Simulation summary

orthorhombic SnLa2P (space group Cmcm), 119Sn Mössbauer parameters by r2SCAN+rVV10 -> isomer shift against CaSnO3 or SnO2 (Sn) 1.99 mm/s, quadrupole splitting (Sn) 1.63 mm/s, field gradient Vzz (Sn) -19.7 ×10²¹ V/m², field gradient's asymmetry (Sn) 0.01
hexagonal SnMgLa (space group P63/mmc), 119Sn Mössbauer parameters by r²SCAN -> isomer shift against CaSnO3 or SnO2 (Sn) 1.78 mm/s, quadrupole splitting (Sn) -0.29 mm/s, field gradient Vzz (Sn) 3.54 ×10²¹ V/m², field gradient's asymmetry (Sn) 0.00
Tl2SnCl2F2 (space group I4/mmm), 119Sn Mössbauer spectrum by r2SCAN+rVV10 -> isomer shift against CaSnO3 or SnO2 (Sn) 4.30 mm/s, quadrupole splitting (Sn) -0.30 mm/s, field gradient Vzz (Sn) 3.66 ×10²¹ V/m², field gradient's asymmetry (Sn) 0.00
monoclinic SnScTe3 (space group P21/m), 119Sn Mössbauer parameters by r2SCAN+rVV10 -> isomer shift against CaSnO3 or SnO2 (Sn) 2.89 mm/s, quadrupole splitting (Sn) 0.34 mm/s, field gradient Vzz (Sn) -4.05 ×10²¹ V/m², field gradient's asymmetry (Sn) 0.33
tetragonal SnNi6V (space group P4/mmm), 119Sn Mössbauer parameters by r²SCAN -> isomer shift against CaSnO3 or SnO2 (Sn) 1.35 mm/s, quadrupole splitting (Sn) -0.14 mm/s, field gradient Vzz (Sn) 1.66 ×10²¹ V/m², field gradient's asymmetry (Sn) 0.00
tetragonal SnPd5P (space group P4/mmm), 119Sn Mössbauer parameters by r²SCAN -> isomer shift against CaSnO3 or SnO2 (Sn) 1.58 mm/s, quadrupole splitting (Sn) -0.24 mm/s, field gradient Vzz (Sn) 2.86 ×10²¹ V/m², field gradient's asymmetry (Sn) 0.00
La4In3Sn (space group Pmm2), 119Sn Mössbauer spectrum by r²SCAN -> isomer shift against CaSnO3 or SnO2 (Sn) 1.88 mm/s, quadrupole splitting (Sn) 0.87 mm/s, field gradient Vzz (Sn) -10.0 ×10²¹ V/m², field gradient's asymmetry (Sn) 0.55
hexagonal Sn3GaSc5 (space group P63/mcm), 119Sn Mössbauer parameters by r²SCAN -> isomer shift against CaSnO3 or SnO2 (Sn) 1.81 mm/s, quadrupole splitting (Sn) -0.91 mm/s, field gradient Vzz (Sn) 10.0 ×10²¹ V/m², field gradient's asymmetry (Sn) 0.76
orthorhombic SnCdSBr2 (space group Cmcm), 119Sn Mössbauer parameters by r2SCAN+rVV10 -> isomer shift against CaSnO3 or SnO2 (Sn) 3.70 mm/s, quadrupole splitting (Sn) -1.41 mm/s, field gradient Vzz (Sn) 16.1 ×10²¹ V/m², field gradient's asymmetry (Sn) 0.60
orthorhombic SnMg14Y (space group Amm2), 119Sn Mössbauer parameters by r²SCAN -> isomer shift against CaSnO3 or SnO2 (Sn) 2.11 mm/s, quadrupole splitting (Sn) 1.62 mm/s, field gradient Vzz (Sn) -19.1 ×10²¹ V/m², field gradient's asymmetry (Sn) 0.35
orthorhombic SnLa3S6 (space group Cmc21), 119Sn Mössbauer parameters by r2SCAN+rVV10 -> isomer shift against CaSnO3 or SnO2 (Sn) 2.32 mm/s, quadrupole splitting (Sn) -0.39 mm/s, field gradient Vzz (Sn) 4.09 ×10²¹ V/m², field gradient's asymmetry (Sn) 0.94
orthorhombic SnAgNa2Br5 (space group Cmc21), 119Sn Mössbauer parameters by r2SCAN+rVV10 -> isomer shift against CaSnO3 or SnO2 (Sn) 4.21 mm/s, quadrupole splitting (Sn) 0.50 mm/s, field gradient Vzz (Sn) -6.03 ×10²¹ V/m², field gradient's asymmetry (Sn) 0.14
orthorhombic SnTl5Ca6 (space group Cmmm), 119Sn Mössbauer parameters by r²SCAN -> isomer shift against CaSnO3 or SnO2 (Sn) 2.12 mm/s, quadrupole splitting (Sn) 0.08 mm/s, field gradient Vzz (Sn) -0.92 ×10²¹ V/m², field gradient's asymmetry (Sn) 0.33
hexagonal SnGaPt2 (space group P-6m2), 119Sn Mössbauer parameters by r²SCAN -> isomer shift against CaSnO3 or SnO2 (Sn) 1.75 mm/s, quadrupole splitting (Sn) -0.47 mm/s, field gradient Vzz (Sn) 5.71 ×10²¹ V/m², field gradient's asymmetry (Sn) 0.00
Ir6Ga3Sn2B2 (space group P-62m), 119Sn Mössbauer spectrum by r²SCAN -> isomer shift against CaSnO3 or SnO2 (Sn) 1.55 mm/s, quadrupole splitting (Sn) -0.76 mm/s, field gradient Vzz (Sn) 9.12 ×10²¹ V/m², field gradient's asymmetry (Sn) 0.00
orthorhombic SnPd2Ca2 (space group Immm), 119Sn Mössbauer parameters by r²SCAN -> isomer shift against CaSnO3 or SnO2 (Sn) 1.73 mm/s, quadrupole splitting (Sn) -0.22 mm/s, field gradient Vzz (Sn) 2.40 ×10²¹ V/m², field gradient's asymmetry (Sn) 0.73